Computed values

The etch step (*O)2SiF2 + HF(g) + H2O(g) → (*O)SiF3 + *OH + H2O(g) (HF breaking the Si-O back bond, with H2O as the proton's relay; once the site has reacted with 2 HF) on bare α-quartz SiO2(0001), closed by siloxane bridges (1.44 nm² cell) was studied in RPBE//r²SCAN+rVV10 (remark: not checked against measurements; a better way to the gas may need less), where its desorption energy E_des of the volatile product equals 0.24 eV.